Q: What does r2SCAN give for BaPdGaAl (#160)?
A: The abs. cross section per particle volume (small sphere in water, 400–700 nm) is 28 μm²/μm³ and the abs. cross section per particle volume (small sphere in water, 700–1350 nm) is 8.1 μm²/μm³.

Q: What does r2SCAN give for MnIrPd6 (#225)?
A: The absolute local spin moment on Mn including SOC is 4.26 μB and the absolute local spin moment on Ir including SOC is 0.05 μB.

Task: estimate the r2SCAN shifted to the HSE06 gap result for Nb8O3(PO4)(P2O7)7 (P1).
Answer: refractive index n (λ → ∞) 1.87, electronic contribution to the dielectric constant 3.49, optical constant n at 589 nm 1.64, birefringence Δn at long wavelengths 0.173, optical anisotropy Δn (589 nm) 0.218 and optical absorption edge at 1 μm⁻¹ (direct transitions only) 1.35 eV

Q: What does r2SCAN+rVV10 give for Cs4Ce3YSe8 (#166)?
A: The energy separation between the spin-up and spin-down valence band maxima is 0.02 eV and the opposite-spin conduction band edge above the CBM is 0.03 eV.

Q: What does r2SCAN give for NiPdGe (#189)?
A: The ΔH_f is -0.4 eV per atom.

Q: What does r2SCAN+rVV10 give for SnS2 (#166)?
A: The volume is 23 Å^3/atom.

Task: estimate the r2SCAN result for Zr2RhPt5 (#55).
Answer: ρλ along the worst axis 21.2 ×10⁻¹⁶ Ω m²

Q: What does r2SCAN give for LaY2NpO8 (P2/m)?
A: The m_e* (DOS) is 8.7 mₑ, the effective density of states at the conduction band edge at 300 K is 6.5e+20 per cm³, the gap to the next-higher conduction band is 0.57 eV, the effective hole mass is 1.5 mₑ, the hole DOS effective mass is 4.7 mₑ and the effective density of states at the valence band edge at 300 K is 2.5e+20 per cm³.

Q: What does r2SCAN+rVV10 give for La6OsCl10 (P-1)?
A: The B/G is 1.79, the v_l is 3.17 km/s, the speed of sound (transverse waves) is 1.79 km/s, the average sound velocity is 1.99 km/s, the T_Debye is 192 K and the minimum phonon thermal conductivity is 0.39 W/mK.

Task: estimate the r2SCAN result for La3Co2Sn3 (C2/m).
Answer: La 5d projected DOS at the Fermi level (states/eV per La atom) 0.48, La 4f projected DOS at the Fermi level (states/eV per La atom) 0.065, Co 3d projected DOS at the Fermi level (states/eV per Co atom) 0.56, Sn 5s projected DOS at the Fermi level (states/eV per Sn atom) 0.024 and Sn 5p projected DOS at the Fermi level (states/eV per Sn atom) 0.24

Task: estimate the r2SCAN+rVV10 result for C13H9NO4 (#2).
Answer: single-crystal elastic constant C24 0.5 GPa, single-crystal elastic constant C25 -1.3 GPa, single-crystal elastic constant C26 -1.4 GPa, single-crystal elastic constant C34 -0.7 GPa, single-crystal elastic constant C35 3.9 GPa and single-crystal elastic constant C36 4.0 GPa

Task: estimate the r2SCAN+rVV10 result for Ni2RhSe6 (#12).
Answer: unscreened Drude plasma energy 3.26 eV, smallest principal value of unscreened ħω_p 2.63 eV, position of the lowest plasmon resonance 21.34 eV, plasmonic quality factor −ε_1/ε_2 at 633 nm 0.31, solar absorptance at zero transmittance 41 % and light transmittance τ_v of a 10 nm layer 26 %